Computed values

r²SCAN+SOC gives V4Mo (R-3m) (at 8 GPa) a volume per atom of 13.2 A^3/atom.
HSE predicts that Zn2SeTe (R3m) has a theoretical VBM–CBM gap of 1.53 eV. In the lab, ZnSe0.5Te0.5 (alloy, F-43m) shows a band gap of 2.12 eV.
HSE predicts that Fe3InSn2 (P6/mmm) (remark: not the ground state; doubtful) has a frequency of the lowest Γ-point optical mode (negative values denote imaginary frequencies) of 63.72 1/cm.
GGA-PBEsol gives tetragonal CuO (P4$_{2}$/mmc) ([001] axis strained uniaxially by +2.4%) a basal-plane resistivity due to electron-phonon scattering at 300 K of 43.65 μΩ·cm, a ρ$_{c}$ (phonon-limited, 300 K) of 21.09 μΩ·cm, an electron-phonon coupling parameter of 0.402 and an electron mean free path λ (300 K) of 3.849 nm.
HSE gives Mg2BeHgZn2Te6 (C2) a volume per atom of 30.2 A^3/atom.
PET-OMAD-S (machine-learned potential) gives Sc3In3AlN7 (R3m) a bulk modulus B$_{0}$ of 196 GPa.
PET-OMat-S (machine-learned potential) predicts that monoclinic InCdAgS$_{3}$ (Cm) has a G$_{VRH}$ of 15.85 GPa, a VRH-averaged elastic modulus E of 43.13 GPa, a Poisson's ratio (Voigt–Reuss–Hill average) of 0.360, a polycrystalline longitudinal elastic wave velocity v$_{l}$ of 3.942 km s⁻¹, a speed of sound (shear waves, polycrystal) of 1.844 km s⁻¹ and a Θ$_{D}$ (elastic) of 209.7 K.
GGA-PBEsol predicts that trigonal CuYS$_{2}$ (P3m1) has a theoretical VBM–CBM gap of 1.19 eV.
HSE predicts that rhombohedral PbIn$_{2}$MgCl$_{6}$ (R3) has a bulk modulus B$_{0}$ of 21 GPa.
GGA-PBEsol gives rhombohedral WTa$_{3}$O$_{6}$ (R3) a formation energy from the elements of -2.01 eV atom⁻¹.
r²SCAN gives tetragonal FeLiCl$_{4}$ (I$\bar{4}$) a volume per atom of 26.8 A^3/atom.
AM05 gives monoclinic AgCsO$_{2}$ (C2/c) an orientationally averaged electronic relative permittivity ε$_{r}$,∞ of 3.767 and a n$_{avg}$ (long-wavelength limit, mean over directions) of 1.941.
vdW-DF-cx predicts that orthorhombic Ga$_{2}$InAuBa (Imm2) has a volume per atom of 24.3 A^3/atom.
HSE predicts that TiPdNiIn (F-43m) has an elastic stiffness coefficient c$_{44}$ of 58.97 GPa, a Poisson's ratio (Voigt–Reuss–Hill average) of 0.390, a polycrystalline longitudinal elastic wave velocity v$_{l}$ of 4.835 km s⁻¹, a speed of sound (shear waves, polycrystal) of 2.051 km s⁻¹ and a Θ$_{D}$ (elastic) of 278.4 K.
TM gives hexagonal TiGe$_{2}$ (P6$_{2}$22) (remark: doubtful: the cell isn't fully relaxed) a DOS near E$_{F}$ (about ±0.2 eV) of 0.440 states/eV per atom.
SOGGA gives CdSiN2 (I-42d) (+2.4% biaxial strain in the (001) plane, other dimensions held) a frequency of the lowest Γ-point optical mode (negative values denote imaginary frequencies) of 115.7 1/cm, an orientationally averaged electronic relative permittivity ε$_{r}$,∞ of 6.056, a n$_{avg}$ (long-wavelength limit, mean over directions) of 2.461 and a birefringence n$_{∥}$ − n$_{⊥}$ relative to the optic axis of -0.071.